r2SCAN run on LiCd2GaS4 (space group I-42m) finished: dS/dΩ of the strongest Raman line with ω > 50 cm⁻¹ = 284.9 10⁻⁹ per cm and steradian, total Raman efficiency S_tot for shifts above 50 cm⁻¹ without LO lines = 657.7 10⁻⁹ per cm and steradian, area of the dominant Raman line normalised to that of the whole spectrum = 43 %, maximum zone-center phonon frequency without the nonanalytic correction = 341 cm^-1